Computed values

Task: estimate the r²SCAN result for Ni₂SnP (Pnma, orthorhombic) (r2SCAN structure, axes b < c < a).
Answer: specific Sharvin conductance, (001) plane 0.341 ×10¹⁵ S/m², specific Sharvin conductance, (100) plane 0.393 ×10¹⁵ S/m², specific Sharvin conductance, (010) plane 0.618 ×10¹⁵ S/m², specific Sharvin conductance, (110) plane 0.627 ×10¹⁵ S/m², specific Sharvin conductance, (101) plane 0.354 ×10¹⁵ S/m² and specific Sharvin conductance, (011) plane 0.572 ×10¹⁵ S/m²